Compound	Symmetry	Case	Method	Remark	Solute-vacancy binding energy (positive if they attract) [eV]
IrAl	Pm-3m	Nb migration by the vacancy mechanism, on Ir's site, paired with a vacancy of Ir	optB86b-vdW on r²SCAN geometries	not checked against measurements	-0.08
WC	P-6m2	Ir diffusion by exchange with a vacancy, occupying the W lattice site, associated with a missing W atom	optB86b-vdW on r²SCAN geometries	not checked against measurements	0.66
NiSi2	Fm-3m	Ru diffusion by exchange with a vacancy, occupying the Ni lattice site, associated with a missing Ni atom	r²SCAN	not checked against measurements	0.03
MoC	P-6m2	In diffusion by exchange with a vacancy, occupying the C lattice site, associated with a missing C atom	r²SCAN	not checked against measurements	0.48